a-InGaZnO (In:Ga:Zn = 10:1:1), O atom (bonded to 4 In; 3.81 Å from the defect) at two interstitial H from a split H2 (charge 0; as one H on metal and a hydroxyl; the metals nearest to either H are In at 1.9 Å, In at 2.0 Å, In at 2.5 Å, In at 2.6 Å and In at 2.7 Å); HSE06 on r²SCAN geometries (remark: such values missed their lab check; a learned potential made the glass); NQCC C_Q for ¹⁷O 3.36 MHz
amorphous In-Ga-Zn oxide (In:Ga:Zn = 1:4:1), O atom (bonded to 1 In and 2 Ga at 1.84 to 2.05 Å), defect-free, quenched sample 8; r²SCAN with semicore states (remark: such values missed their lab check; a learned potential made the glass); NQCC C_Q for ¹⁷O 5.02 MHz